Computed values

| compound | symmetry | system | theory | total spin magnetic moment of the cell [μB] | largest on-site spin moment [μB] |
|---|---|---|---|---|---|
| orthorhombic YGa<sub>2</sub>AlN<sub>4</sub> | Pmm2, no. 25 | neutral V<sub>Ga</sub>, 32-atom supercell | r2SCAN+D3(BJ)-ATM | 3 | 0.650 |